Formula, System, Theory, Smallest bond length r(B–N) at the defect centre [Å]
wurtzite aluminium nitride, "boron-vacancy pair (BAl–VAl), defect charge -2, C1 point symmetry", HSE06 at r2SCAN's lattice, 1.591